Computed values

Task: estimate the DD-r²SCAN result for a defect pair of a substitutional Se impurity and an interstitial Cl atom in c-Si (ground-state structure at each charge state q).
Answer: P_min (q = +1, E_F at VBM), lowest principal value of the elastic dipole tensor P_ij (P > 0 for expansion) 4.3 eV, middle eigenvalue of the elastic dipole tensor, charge state +1, E_F at the valence band maximum (positive for lattice expansion) 6.0 eV and largest principal value of the elastic dipole tensor in charge state +1 with the Fermi level at the VBM (positive for lattice expansion) 33.8 eV

Task: estimate the DFT-r2SCAN result for an O atom (bonded to 4 In and 1 Ga; 2.94 Å from the defect) at interstitial H (charge -1; as H on metal; nearest metals Ga at 1.6 Å, In at 2.1 Å, In at 2.6 Å, In at 3.2 Å and In at 3.5 Å) in amorphous In-Ga-O with In:Ga = 2:1 (remark: not checked against measurements; a learned potential made the glass; usually not the lowest form at this charge; without the cell's charged background, about 0.2 eV higher per unit of positive charge; with the core hole its sign may differ).
Answer: initial-state ΔBE(O 1s) vs. the O mean in the defect-free film -0.34 eV and initial-state ΔBE(O 1s) vs. the same atom without the defect 0.09 eV

Task: estimate the rev-vdW-DF2 result for the reaction MoO2(acac)2* → MoO2(CH3C(O)CC(CH3)O)(acac)* + H* on Mo(110) precovered with 4.6 H per nm² (1.75 nm² cell, acac: acetylacetonate) (remark: this method missed its lab check on clean surfaces' barriers).
Answer: TS energy vs. gas-phase reactant -5.26 eV and change in apparent activation energy relative to the clean surface, both measured from the gas phase 0.15 eV

Task: estimate the G0W0@ωB97X-D3(BJ)//ωB97X-D3(BJ) result for gaseous OsO (name: osmium monoxide) (remark: not checked against measurements; a ground state's spin is unsure; spin-contaminated; lacks the spin-orbit correction).
Answer: electron binding energy of occupied level 1, numbered downward from the highest with degenerate levels taken together 8.8 eV, electron binding energy of occupied level 2, numbered downward from the highest with degenerate levels taken together 9.2 eV, electron binding energy of occupied level 3, numbered downward from the highest with degenerate levels taken together 14.6 eV, electron binding energy of occupied level 4, numbered downward from the highest with degenerate levels taken together 15.3 eV and electron binding energy of occupied level 5, numbered downward from the highest with degenerate levels taken together 29.9 eV

Q: What does RPBE on rescaled r²SCAN geometries give for one helium atom introduced into the amorphous Ti35Si22N43 structure (in one cell, at the most stable site, with nearby atoms N 2.62, N 2.73, Si 2.91, Ti 3.01, Ti 3.07, Ti 3.52, Ti 3.65 Å away, without zero-point energy) (remark: not checked against measurements; a lowest site has an imaginary mode, so a lower one may exist; a learned potential made the glass)?
A: The solution energy at the most stable site per atom, from He gas is 0.27 eV.

Q: What does DFT-PBEsol give for perovskite SrTiO3 with 2 substitutional Er_Ti and 1 V_O in 8 formula units (lowest-energy config. found, stress = 0, SG P1, pseudocubic a ≤ b ≤ c) (remark: not checked against measurements; the cell is polar, so this may be a frozen ferroelectric's response; omits the quantum motion that keeps real SrTiO3 non-polar; includes local shifts around the defects)?
A: The formal-charge ionic polarization is 13.8 μC/cm².

Q: What does LAK ΔSCF on r²SCAN geometries give for a Zn atom (neighbours O at 2.03, 2.06, 2.09, 2.12 and 2.22 Å; nearest metal In at 3.07 Å) in amorphous phase of In-Ga-Zn-O with 3:1:1 cation stoichiometry (pristine structure from quench run 6) (remark: not checked against measurements; a learned potential made the glass)?
A: The zinc 2p core-level binding energy minus its mean value in the film without defects is 0.18 eV.

Q: What does RPBE on rescaled r²SCAN geometries give for B at a vacancy trap on the V sublattice of hexagonal VSi2 (P6222, hexagonal) (B neighbouring 4 Si and 3 V, vacancy creation included, B dissolved from rhombohedral α-B, V removed to its elemental phase) (remark: not checked against measurements)?
A: The heat of solution without zero-point correction is 3.91 eV.

Q: What does r²SCAN with a full core hole give for an O atom (of a hydroxyl; neighbours Zn at 1.98 Å (which has 4 O), In at 2.17 Å (6 O), Zn at 2.19 Å (5 O); H at 1.013 Å; 1.01 Å from the defect) at interstitial H (charge +1; as a hydroxyl; nearest metals Zn at 2.4 Å, Zn at 2.5 Å, In at 2.5 Å, Ga at 2.7 Å and In at 2.7 Å) in amorphous In-Ga-Zn oxide (In:Ga:Zn = 2:1:3) (remark: such values missed their lab check; a learned potential made the glass; includes a lasting rearrangement of the glass)?
A: The shift in the O K-edge absorption threshold with respect to the same atom without the defect is 2.11 eV and the centre-of-gravity shift of the O K-edge absorption spectrum with respect to the same atom in the defect-free cell is 1.29 eV.

Q: What does LDA on r²SCAN+rVV10 geometries give for a polar Pca2_1 HfO2(001) slab between the (110) faces of two molybdenum electrodes shorted together (8 cation planes, body-centred cubic Mo strained to fit the film, ideally sharp interfaces, monodomain, P taken relative to cubic fluorite, top interface with 1/2 N added and 1/2 O removed per outermost cation, P toward the top interface) (remark: not checked against measurements; includes any change in the interface's reconstruction)?
A: The energy change from the stoichiometric interface (relative to O2 and N2 at 0 K, uncorrected) is 2.02 eV per O replaced.

Task: estimate the HSE06-D3//r²SCAN+rVV10 result for mono(dimethylamino)silane on bare NiO(100) (non-dissociative adsorption, θ = 0.73 nm⁻²) (remark: not checked against measurements; no Hubbard U).
Answer: electronic adsorption energy ΔE_ads, exothermic negative -1.86 eV

Q: What does DD-PBE0 on HSE06 geometries give for a defect pair of Al-site Ca and Al-site Ca in α-Al2O3 (R-3c, rhombohedral) (charge -1, spin 1/2, about C1 symmetry, nucleus: Ca with 6 O at 2.08 to 2.34 Å, part of the defect, 2.12 Å from the atom with the most spin)?
A: The C_Q(⁴³Ca) is -4.94 MHz and the net spin within the atom's Voronoi cell is 0.017 electrons.

Q: What does RPBE on r²SCAN geometries give for solute Pt atoms in hexagonal TiB2 (P6/mmm, hexagonal) (element-rich limits at μ_i = μ_i(pure element) or where a vacancy formation energy reaches zero, other compounds neglected) (remark: not checked against measurements; may not be converged with the cell's size; this route is in doubt)?
A: The equilibrium interstitial diffusion activation energy Q in the Ti-rich limit, measured from its lowest-energy site is 7.80 eV and the equilibrium interstitial diffusion activation energy Q in the B-rich limit, measured from its lowest-energy site is 9.02 eV.

Q: What does RPBE//rev-vdW-DF2 give for the reaction Mo((CH3)3CN)2(N(CH3)2)2* → Mo((CH3)3CN)(N(CH3)2)2* + (CH3)3CN* on Si-terminated tetragonal MoSi2(112) precovered with 19.4 Mo per nm² (simulation cell of 1.65 nm² in the surface plane) (remark: the clean surface was searched harder than the layer; only an estimate, as no saddle converged; the clean surface's value is doubtful)?
A: The change in apparent activation energy relative to the clean surface, both measured from the gas phase is -3.44 eV.

Q: What does r²SCAN + Kubo-Greenwood on PBEsol geometries give for randomly distributed substitutional Ag on Ir sites in cubic Ir (Fm-3m, cubic) (2.9 defects per 100 lattice sites, static lattice, directionally averaged)?
A: The residual resistivity ρ_0 is 9.5 micro-ohm cm and the ratio of residual resistivity ρ_0 to defect content is 3.3 μΩ cm per % of sites.

Q: What does r²SCAN-D4/SMD//B3LYP-D4 give for the aqueous cleavage of the Al-N bond of Al(NH2)2(NH3)-NHAl(NH2)2(NH3) (a cluster model of AlN) by OH⁻ (3 further explicit waters, etchant at 1 mol/L, hydrolysis) (remark: this method missed its lab check; a structure keeps a stray imaginary mode; includes the metal's uptake of water; the metal may hold too few waters; forms with a further bridge, which can be much lower, were left out)?
A: The relative Gibbs energy of the pre-reactive complex (25 °C, separated reactants as zero) is -128.1 kJ/mol.

Task: estimate the DFT-r2SCAN result for an O atom (bonded to 3 Ga; to 2 Ga without the defect; 2.96 Å from the defect) at an O vacancy holding two H (charge +2; as one H on metal and a hydroxyl; the missing O was bonded to 2 Ga and 1 Zn; nearest metals Zn at 1.7 Å, Ga at 1.8 Å, Ga at 3.1 Å, Ga at 3.3 Å and Ga at 3.3 Å) in amorphous Ga-Zn oxide (Ga:Zn = 2:1) (remark: such values missed their lab check; a learned potential made the glass; includes a lasting rearrangement of the glass).
Answer: ¹⁷O C_Q 5.37 MHz and quadrupolar asymmetry 0.28

Task: estimate the PBEsol ΔSCF on HSE06 geometries result for a Si atom (bonded to 3 Si at 2.35 to 2.41 Å; 2.2 Å from the defect's centre; 7.3 Å into the Si0.75Ge0.25 from the Si0.75Ge0.25/SiO2 interface at the channel's lower face) at a Si vacancy (charge -1; spin moment 1 μB; 7.3 Å into the Si0.75Ge0.25 from the Si0.75Ge0.25/SiO2 interface at the channel's upper face) in a stack of HfO2 with an interfacial layer of SiO2 on Si0.75Ge0.25(001) strained to match silicon (remark: atoms' shifts narrowly missed their lab check; one small model of the interface; the alloy is an ordered stand-in; the frozen core made Si's shifts 12% too large in test molecules).
Answer: Si 2p binding energy shift due to initial-state effects, relative to the line averaged over the Si0.75Ge0.25 interior before the defect is introduced -0.24 eV

Q: What does DFT-HSE06 give for an N dangling bond (backed by two Si) with S in place of the N near the interface of SiO2 on Si3N4 (4.4 Å into the a-Si3N4 from interface 1) (remark: one site in one model; the glass itself may hold the carrier; this method missed its lab check)?
A: The Fermi level above the amorphous Si3N4 VBM at which charge states +2 and 0 have equal formation energy is 0.23 eV.

Task: estimate the HSE06 on r²SCAN geometries result for an O atom (bonded to 1 In, 1 Ga and 1 Zn; 3.75 Å from the defect) at interstitial H (charge +1; as a hydroxyl; nearest metals Zn at 2.3 Å, In at 2.4 Å, Ga at 2.6 Å, In at 2.6 Å and Ga at 2.8 Å) in amorphous phase of In-Ga-Zn-O with 1:2:1 cation stoichiometry (remark: such values missed their lab check; a learned potential made the glass).
Answer: ¹⁷O C_Q 5.66 MHz

Task: estimate the DFT (LDA) result for Ge- and Ti-codoped o-Hf0.5Zr0.5O2 (Pca2₁), Ge at 3.12% and Ti at 3.12% of the cation sublattice (zero pressure, single Hf15Zr15GeTiO64 SQS realization, uniform (no nucleation or domain walls) switching through the tetragonal phase) (remark: not checked against measurements).
Answer: activation barrier for ferroelectric switching 40.4 meV per formula unit, energy of the switched state relative to the initial state, with the dopant sites unchanged 2.9 meV per formula unit and c-axis spontaneous polarization, half the polarization change on switching 53.3 μC/cm²

Task: estimate the DFT-HSE06 result for Ga on Hf's site next to Ta on Hf's site in HfZrO4 (Pc) (polar orthorhombic phase, Hf and Zr in alternate (001) planes, charge -1, spin 1/2, about C1 symmetry, nucleus: Ta with 7 O at 1.98 to 2.33 Å, part of the defect and with the most spin) (remark: transition-metal guests' couplings missed their lab check; the orbital term is left out, and may be large; the isotropic part lacks core polarization; in a test radical the isotropic part was over 25% off the all-electron value).
Answer: dipolar hyperfine coupling constant of ¹⁸¹Ta (T in A∥ = a_iso + 2T) -76.1 MHz

Task: estimate the HSE06 on r²SCAN geometries result for B-site Fe at the 90° As-core Shockley partial in cubic BAs (F-43m, cubic) (Burgers vector 1/6⟨112⟩, line along ⟨110⟩, glide plane (111), core structure: glide set, with the double-period reconstruction, one defect per 13.5 Å of line) (remark: not checked against measurements).
Answer: equilibrium charge state q at the dislocation core for E_F = E_VBM + 46% of E_g -2 e, thermodynamically stable defect charge state in bulk, E_F at 46% of the band gap above the VBM -1 e and charge transition level ε(0/-1) in the bulk, relative to the VBM 0.58 eV

Q: What does DFT-r2SCAN give for zinc-blende SiC (3C, F-43m) with 6.25% Zn substitution on the C sublattice (3.0×10²¹ dopants/cm³) (neutral dopants on a regular lattice, r2SCAN cell of the dopant-free crystal, SOC off) (remark: not checked against measurements; the valence band edge is ill-defined)?
A: The calculated average energy of the lowest majority-spin dopant band in the gap above the VB edge is 0.92 eV, the calculated bottom of the lowest majority-spin dopant-induced band in the gap, with respect to the VBM is 0.72 eV, the calculated upper band edge of the lowest majority-channel dopant band within the bandgap, referenced to the VBM is 1.51 eV, the electron occupancy of the lowest spin-up (majority) impurity band in the gap is 100 %, the fraction on Zn of the lowest majority-spin impurity band in the gap is 29 % and the localisation on the atoms neighbouring Zn of the lowest majority-spin in-gap impurity band is 30 %.

Task: estimate the DFT-r2SCAN result for a defect pair of Si-site C and O-site F in alpha-quartz SiO2 (spin-polarized, total moment 0 μB at charge state +1 and 1 μB at charge state 0, not the lowest-energy structure but a metastable one at charge state 0) (remark: the carrier changes its orbital on the way; from an extrapolated curve; such barriers missed their lab check, and real ones can be far lower).
Answer: classical barrier for electron capture at charge state +1 (configuration-coordinate diagram) 0.01 eV

Task: estimate the RPBE result for P in place of Si at the MoSi2(110) (tetragonal) / TaN(0001) (WC-type, Ta-terminated) coincidence interface (1 solute per 0.71 nm², 4:9 surface unit cell match, twist angle 0.1°, TaN strain 2.8% and 2.5%) (remark: the same calculation in r2SCAN missed its lab check; an idealized interface, with no sites tried inside the TaN; the conductor would break within itself first).
Answer: ΔW_sep per solute atom (Rice-Wang), solute on the TaN fracture surface, negative for embrittlement -1.53 eV

Task: estimate the DFT-r2SCAN result for an H atom (of a hydroxyl; nearest O at 0.995 and 1.73 Å; its O has Zn at 2.06 Å (which has 4 O), In at 2.19 Å (6 O)) at interstitial H (charge -1; as a hydroxyl; nearest metals Zn at 2.4 Å, In at 2.8 Å, In at 2.9 Å, In at 3.0 Å and In at 3.1 Å) in amorphous In-Zn-O with In:Zn = 2:1 (remark: such values missed their lab check, which had only other elements; a learned potential made the glass; metals trap two of the electrons, and in HSE06 such forms are almost never as stable as charge +1).
Answer: ²H C_Q 0.208 MHz and quadrupolar asymmetry 0.03

Q: What does HSE06 (partly with r²SCAN force constants) + T-matrix and Boltzmann transport give for Cr on C's site in 3C-SiC (F-43m) (charge +2, 2 unpaired electrons, Cr relaxed off the site, like an interstitial beside a vacancy, no free-carrier scattering, 1e20 defects/cm³) (remark: the same calculation in r2SCAN missed its lab check on dopants that give free carriers; the defect's scattering is probably a little low; leaves out scattering by the defect's spin or reorientation; may not be converged in the phonon mesh; from a small supercell, whose images affect the defect strongly; the force constants are rough)?
A: The phonon thermal conductivity at 300 K with mean free paths limited to 20 nm by boundary scattering is 25.1 W m-1 K-1, the phonon thermal conductivity at 300 K with mean free paths limited to 100 nm by boundary scattering is 45.6 W m-1 K-1 and the phonon thermal conductivity at 300 K with mean free paths limited to 1000 nm by boundary scattering is 67.1 W m-1 K-1.

Task: estimate the r²SCAN+rVV10 result for a C atom (bonded to 3 C and Ru) of intact adsorbed Ru(EtCp)2 on pristine (0001) facet of β-phase Si3N4 (coverage 0.67 × 10¹⁴ cm⁻²) (remark: the surface is metastable, as it has a lower form; partly dissociated, with a bond stretched by over 18%).
Answer: shortest C–C bond length 1.40 Å, upper end of the C–C bond-length range 1.50 Å, carbon–ruthenium bond length 2.40 Å and vertical distance above the highest heavy atom of the adsorbate-free surface 3.5 Å

Task: estimate the DFT-PBEsol result for tetragonal Al3Ta (I4/mmm, tetragonal) (TiAl3-type (D022) structure, pulled in tension along [001] under a constant hydrostatic pressure of 8 GPa, other stresses allowed to relax, with stress and strain zeroed at the pressurized state).
Answer: true axial stress σ_t under 1% tensile strain 3.09 GPa, true axial stress σ_t under 2.5% tensile strain 7.53 GPa, true axial stress σ_t under 5% tensile strain 14.4 GPa, true axial stress σ_t under 7.5% tensile strain 20.5 GPa, true axial stress σ_t under 10% tensile strain 25.7 GPa and true axial stress σ_t under 12.5% tensile strain 30.1 GPa

Q: What does transition-state theory on rev-vdW-DF2//r²SCAN+rVV10 give for the ligand transfer F* + SiI4 → I* + SiFI3, which hands I to a top La atom (originally bonded to 9 F) on (0001) LaF3 (lateral cell area of 1.33 nm²) (remark: r2SCAN+rVV10 missed its lab check on barriers; other bonds change too)?
A: The common logarithm of the reaction frequency per free site in s⁻¹ at 150 °C, gas supplied at 1 Torr is 0.5, the common logarithm of the reaction frequency per free site in s⁻¹ at 250 °C, gas supplied at 1 Torr is 0.4, the common logarithm of the reaction frequency per free site in s⁻¹ at 350 °C, gas supplied at 1 Torr is 0.4, the log10(k/s⁻¹) from the adsorbed state at 150 °C is 6.6, the log10(k/s⁻¹) from the adsorbed state at 250 °C is 7.7 and the log10(k/s⁻¹) from the adsorbed state at 350 °C is 8.5.

Q: What does LAK ΔSCF on r²SCAN geometries give for an O atom (neighbours Zn at 2.03 Å (which has 3 O), In at 2.15 Å (6 O), In at 2.16 Å (6 O), In at 2.31 Å (6 O); 2.64 Å from the defect) at an O vacancy with one H 2.2 Å away (charge -1; as H on metal; the missing O was bonded to 2 Ga and 1 Zn; the metals nearest to the vacant site are Ga at 1.6 Å, Ga at 1.6 Å, Zn at 2.1 Å, Ga at 3.2 Å and Zn at 3.4 Å) in melt-quenched amorphous InGaZnO4 (quench rate 3 K/ps) (remark: not checked against measurements; a learned potential made the glass; metals trap two of the electrons, and in HSE06 such forms are almost never as stable as charge +1; without the cell's charged background, about 0.2 eV higher per unit of positive charge)?
A: The oxygen 1s core-level binding energy minus its mean value in the film without defects is -0.70 eV.